Computed values

Q: What does rev-vdW-DF2 give for F atom transfer from adsorbed AlFI to the Al-terminated Ni2Al3(10-11) surface, leaving AlI*?
A: The length of the breaking Al-F bond in the transition state is 2.67 Å, the magnitude of the TS imaginary frequency with the slab atoms held fixed is 61 cm-1 and the zero-point energy correction to the forward activation energy is -0.01 eV.